Calculated properties

| compound | space group | system | functional | nearest-neighbor distance averaged over all atoms [Å] | ⟨d⟩ from the Co site to its 14 NNs [Å] |
|---|---|---|---|---|---|
| Ni2CoCuIn2 | P3m1 | on the lattice of Ni2AgCuIn2 | GGA-PBEsol | 2.636 | 2.846 |